Q: What does r²SCAN give for Ni5Si2 in C2/c, monoclinic?
A: The spectral width of the hyperbolic regime is 0.00 eV and the mean imaginary part of the interband dielectric function from 800 to 2500 nm is 38.

Q: What does r²SCAN give for Ba2PdPt3In4 in P-4m2, tetragonal?
A: The N(EF) including spin-orbit coupling is 0.56 per eV per atom.